First-principles data

[PBEsol] Ru(0001) with 1/4 ML of substitutional Co in the topmost layer (remark: the added element's arrangement is assumed): εd (surface-layer Co, EF = 0) = -1.23 eV, εd (surface-layer Ru, EF = 0) = -1.48 eV
[RPBE] Co(0001) surface: εd (surface-layer Co, EF = 0) = -1.36 eV
[PBEsol] Cu(111) covered by one pseudomorphic Co monolayer (remark: the added element's arrangement is assumed): εd (surface-layer Co, EF = 0) = -1.33 eV